compound	case	method	remark	result
a free-standing (111) film of 5 cation layers cut from polar orthorhombic (Pca21) HfO2	polar axis c, at +1.5% biaxial strain, with 1 × (OH⁻ added on the positive face and H⁺ added on the negative face) per 46 Å² cell	r2SCAN+rVV10	not checked against measurements; sensitive to the arrangement of H; the k-mesh can miss a band edge	E_vac − E_CBM(bulk) at the positive polar face 2.14 eV; electron affinity (EA) based on the bulk conduction band edge, on the face with negative polarisation charge 1.52 eV
M-phase (P21/c) ZrO2 (011) film with 8 layers of metal ions and vacuum on both sides	at +1.5% biaxial strain, bare	HSE06 on r2SCAN+rVV10 geometries	not checked against measurements; the k-mesh can miss a band edge	χ (bulk CBM, two-surface average) 1.61 eV
free-standing brookite TiO2 nanosheet with (001) faces and 7 cation layers	indexed on a 9.2 × 5.4 × 5.1 Å cell, bare	one-shot HSE06 on r2SCAN+rVV10 orbitals and geometries	not checked against measurements; one-shot gaps come out too wide in this compound; the k-mesh can miss a band edge	χ (bulk CBM, two-surface average) 3.94 eV
free-standing (111) slab of polar orthorhombic (Pca21) Hf0.5Zr0.5O2 with 5 cation layers	polar axis c, Hf and Zr in alternate planes, 1×2 cell, with 1 × (O²⁻ added on the positive face and O²⁻ taken off on the negative face) per 91 Å² cell	r2SCAN+rVV10	not checked against measurements; the k-mesh can miss a band edge	E_vac − E_CBM(bulk) at the positive polar face 2.78 eV; electron affinity (EA) based on the bulk conduction band edge, on the face with negative polarisation charge 2.52 eV